Calculated properties

## wurtzite gallium(III) nitride, pair made of a gallium vacancy defect and oxygen on the nitrogen site, charge -1, spin 1/2, about C1 symmetry, nucleus: Ga with 4 N at 1.95 to 1.96 Å, 3.49 Å from the atom with the most spin
hybrid DFT (HSE06) results
remark: the isotropic part lacks core polarization
isotropic ⁶⁹Ga hyperfine coupling a: -7.32 MHz
axial ⁶⁹Ga hyperfine coupling b (A∥ = a + 2b): 0.47 MHz